DFT results

1. orthorhombic SmPtGe [Pnma]: PBEsol with the coupling to phonons Sommerfeld coefficient 5.64 mJ/(mol K²)
2. Zr6PdZn [I4/mmm]: PBEsol with the coupling to phonons Sommerfeld coefficient 16.32 mJ/(mol K²)